[r²SCAN+D3(BJ)-ATM] tetragonal CaSnN₂ (I4̄2d): ΔHf = -0.61 eV atom⁻¹
[PBEsol] rhombohedral InB₃N₃P (R3m) (remark: doubtful: the gap is so narrow that the bands may be inverted): harmonic mean of the directional hole effective masses = 0.380 m0
[MS2] trigonal CsKPdC₂ (P3m1): ΔHf = 0.11 eV atom⁻¹
[PET-MAD-S 1.6 (machine-learned potential)] tetragonal LaHfAs (P4/nmm): ΔHf = -1.04 eV atom⁻¹